Simulation summary

According to WC, SnC2O6 (C2, #5) has a formation energy of -1.17 eV atom⁻¹.